Simulation summary

a-InGaZnO (In:Ga:Zn = 5:1:3), Zn atom (bonded to 4 O; to 5 O without the defect; 2.60 Å from the defect) at interstitial H (charge +1; as a hydroxyl; nearest metals In at 2.5 Å, In at 2.6 Å, Zn at 2.6 Å, In at 2.7 Å and Zn at 2.7 Å) by r²SCAN (remark: not checked against measurements; a learned potential made the glass; without the cell's charged background, about 0.2 eV higher per unit of positive charge; with the core hole its sign may differ) → initial-state zinc 1s core-electron binding energy minus its mean value in the film without defects 0.07 eV, defect-induced initial-state shift in the Zn 1s binding energy of the same atom 0.06 eV
isolated slab with 6 metal-atom layers built from bulk P21/c Hf₀.₅Zr₀.₅O₂ in the (001) orientation, Hf and Zr in alternate planes, 2×1 cell, bare, doped with 2 Y for Hf and 1 O vacancy per 53 Å² cell, dopants in the second cation layer at the face with the lower vacuum level before doping by r2SCAN+rVV10 (remark: not checked against measurements) → mean change on doping in the bond vectors of cation layer 1, counted from the face with the higher vacuum level before doping 0.04 Å, mean change on doping in the bond vectors of cation layer 2, counted from the face with the higher vacuum level before doping 0.05 Å, mean change on doping in the bond vectors of cation layer 3, counted from the face with the higher vacuum level before doping 0.08 Å, mean change on doping in the bond vectors of cation layer 4, counted from the face with the higher vacuum level before doping 0.20 Å, mean change on doping in the bond vectors of cation layer 5, counted from the face with the higher vacuum level before doping 0.59 Å, mean change on doping in the bond vectors of cation layer 6, counted from the face with the higher vacuum level before doping 0.78 Å
reaction Rh(hfac)(CO)2* → Rh(CF3C(O)CC(CF3)O)(CO)2* + H* on Rh(111) precovered with 7.6 H per nm², 1.57 nm² cell, hfac: hexafluoroacetylacetonate by rev-vdW-DF2 (remark: this method missed its lab check on clean surfaces' barriers) → activation energy from the adsorbed reactant 1.35 eV, ETS relative to the gas-phase reactant -1.72 eV, ΔΔE_TS (covered − clean, each vs. gas phase) 0.30 eV
tetragonal magnesium fluoride (P4₂/mnm, no. 136), rutile-type structure, in shear on (001) along [010], other stresses relaxed by PBEsol → τ_true(γ = 21%) 10.4 GPa, τ_true(γ = 24.5%) 12.0 GPa, τ_true(γ = 28%) 13.4 GPa, τ_true(γ = 31.5%) 14.8 GPa, τ_true(γ = 32.4%) 15.1 GPa, τ_true(γ = 33.7%) 15.3 GPa
Si-doped BAs (F-43m, 6.25% of As sites substituted, 2.3×10²¹ cm⁻³), periodic array of neutral dopants, at the undoped r2SCAN lattice, no spin-orbit coupling by HSE06 on r2SCAN geometries (remark: not checked against measurements) → rigid-band EV − EF of the undoped host at the same hole density 0.592 eV, DOS(EF) of the pristine host under equivalent rigid-band hole doping 6.4e+21 per eV per cm³
W adatom on freestanding 1L-WSe₂ (2H, biaxial strain ε = +4%) by r2SCAN+rVV10 (remark: the adatom has sunk in, nearly as a split interstitial; the same atoms are lower as another defect; not checked against measurements) → uncharged-defect formation energy (μ_W from bulk bcc W) 5.39 eV, formation energy in charge state 0 with the chemical potentials at the W-rich limit 5.39 eV, formation energy in charge state 0 with the chemical potentials at the Se-rich limit 6.88 eV
alpha-germanium, V_Ge-Al_Ge associate, in its lowest form at each charge by r²SCAN → relaxation volume for q = -3, EF at the VBM -25.3 Å^3, relaxation volume at charge -3, Fermi level at the bottom of the conduction band -47.7 Å^3, dΔE_f/dε for (001) in-plane biaxial strain (positive in tension), q = -3, εF = 0 at the VBM 148 meV/%, lowest slope of formation energy vs. tensile strain among defect orientations, uniaxial stress along [110], charge -3, Fermi level at the valence band maximum -2 meV/%, upper limit over orientations of the formation energy vs. tensile strain slope, uniaxial stress along [110], charge -3, Fermi energy at the valence band edge 147 meV/%
hexagonal gallium nitride (P6₃mc, no. 186), As substituting for N at an a-type threading edge dislocation (TED), Burgers vector 1/3⟨11-20⟩, line along [0001], glide plane (1-100), core structure: 8 ring, one defect per 10.4 Å of line by r²SCAN (remark: this method missed its lab check in Si; the clean core has a lower form, which was corrected for; the core shifts or is rebuilt, so it depends on the defects' spacing) → Eb to the dislocation (Eb > 0 attractive), EF − E_VBM = 0.5 eV 4.49 eV, Eb to the dislocation (Eb > 0 attractive), EF − E_VBM = 2.03 eV 3.75 eV
NH₂/NH-terminated β-Si₃N₄(0001) (6.0 NH₂ nm⁻², 6.0 NH nm⁻²), band of the symmetric C-H stretch of CH3 bonded to C (2 modes per cell) at the reacting site after the step Ru(dmbd)(CO)3 → Ru(dmbd)(CO)2* + CO (dmbd = 2,3-dimethylbutadiene), 1.5 nm² cell by r2SCAN+rVV10 (remark: not checked against measurements; the product may have lower forms) → infrared intensity per cell for polarization perpendicular to the surface 13 km/mol
aminated monoclinic HfO2(001), with 3.8 bridging NH2 and 3.8 bridging OH per nm², C atom (in C8H25N4Sn; bonded to 3 H and N; 1.7 Å above the adsorbate-free surface's top heavy atom; one of 6 alike) of reacted Sn(NMe2)4 (turned into C8H25N4Sn (with H from the slab, on Hf and N)), coverage 0.95 per nm² by HSE06 ΔSCF on r2SCAN+rVV10 geometries (remark: not checked against measurements; the surface is metastable, as it has a lower form; other products may be lower) → C 1s BE shift vs. C bonded to 3 H and N in Sn(NMe2)4(g) -1.32 eV
beta-gallium oxide, Mg_Ga-Fe_Ga associate, charge -1, spin 5/2, on the Ga site with 6 O at a mean 2.00 Å and the Ga site with 6 O at a mean 2.00 Å, about C1 symmetry, nucleus: Mg with 6 O at 2.00 to 2.14 Å, part of the defect, 3.01 Å from the atom with the most spin by HSE06 (remark: the isotropic part lacks core polarization) → principal value of A(²⁵Mg) with the lowest magnitude -0.06 MHz, intermediate-magnitude principal value of the ²⁵Mg hyperfine tensor -0.09 MHz, largest-magnitude ²⁵Mg A-tensor eigenvalue -0.59 MHz
clean NiSi(010) (Pnma setting, b the shortest axis), surface Si atom (bonded to 6 Ni and Si, and to Ti of the adsorbate; 1.4 Å below the adsorbate-free surface's top heavy atom) beside reacted TiI4 (split into I2Ti (on Ni and Si), I (on Si) and I (on Ni)), coverage 0.89 per nm² by r2SCAN ΔSCF on r2SCAN+rVV10 geometries (remark: its lab check passed, but had no case like this; the thin slab distorts; the surface is metastable, as it has a lower form; other products may be lower) → EB(Si 2p3/2) (EF = 0, calibrated to one experimental line) 99.48 eV, Si 2p3/2 relative binding energy (substrate line set to zero) -0.09 eV, initial-state Si 2p3/2 chemical shift referenced to the substrate signal -0.11 eV, final-state (screening) contribution to the Si 2p3/2 binding energy shift from the substrate line 0.02 eV
WSi2 (I4/mmm), He migration by the interstitial mechanism, in the fastest direction, within the (001) plane by r2SCAN+rVV10 + harmonic transition-state theory on rescaled r2SCAN geometries and vibrations (remark: not checked against measurements; most of the impurity would be trapped at vacancies, so a measured diffusivity would be lower) → log10 of the diffusion coefficient in m²/s at 100 °C -13.4, log10 of the diffusion coefficient in m²/s at 400 °C -10.0, log10 of the diffusion coefficient in m²/s at 800 °C -8.5, activation energy for diffusion from the Arrhenius slope at 400 °C 0.56 eV, log10 of the diffusion pre-exponential factor D0 (m²/s) at 400 °C -5.8
intermediate species in Ge–Si bond rupture via F⁻ attack on GeH₂(SiH₃)-SiH₃ (a molecular model of SiGe) in aqueous medium, 4 further explicit waters, etchant at 1 mol/L, direct path with no adduct; at this point: with the bond broken and a new group on the center by B3LYP-D4/C-PCM → Ge–Si distance to the leaving group 4.471 Å
surface reaction cyclo[C(CH₂CH₃)CH₂CH₂CHCH]* → EtCpH* + H* over the (100) facet of Ir, EtCpH: 1-ethylcyclopentadiene by RPBE//rev-vdW-DF2 → activation energy from the adsorbed reactant 0.19 eV
hydrogenated amorphous silicon-carbon alloy (a-SiC:H) with 42 at.% H (model composition Si₄₀C₄₄H₆₀), reaction Si-CH3 + HBr → Si-Br + CH4 of one molecule with one Si-CH3 bond, mean over 3 typical bonds by r2SCAN+rVV10 (remark: this method missed its lab check on reaction energies; the glass is a bond-switching model) → overall reaction energy from the separated molecule and glass to the reacted glass and gaseous by-product (negative if exothermic) -1.24 eV